DFT results

| Formula | Space group | Case | Theory | Result |
|---|---|---|---|---|
| Rh6SiB3 | P21/m | - | r2SCAN | unscreened plasma energy of free electrons 2.69 eV; least unscreened plasma energy over polarisations 2.04 eV; lowest plasmon 21.56 eV; plasmonic quality −ε1/ε2 at 633 nm 0.16; sunlight absorbed by an opaque piece 43 %; daylight through a 10 nm film 33 % |
| monoclinic Ca2AuZnN | P2_1/m | - | r2SCAN | reflectance (450 nm) 39 %; reflectance (550 nm) 34 %; reflectance (633 nm) 42 %; reflectance (650 nm) 45 % |
| C4H9ClO2S | P21/c | - | HSE06 | theoretical least direct gap 6.10 eV; theoretical band gap with spin-orbit coupling 6.09 eV |
| monoclinic Au2SbP2 | C2/m | Sb-121 Moessbauer spectrometry | r2SCAN | isomer shift against InSb (Sb) -2.85 mm/s; quadrupole coupling (Sb) 5.71 mm/s; field gradient Vzz (Sb) 13.0 ×10²¹ V/m²; field gradient's asymmetry (Sb) 0.99 |